{"formula": "RbKAuAs", "sg": "P2_1/m, No. 11", "xc": "r2SCAN", "formation enthalpy [eV/atom]": -0.62}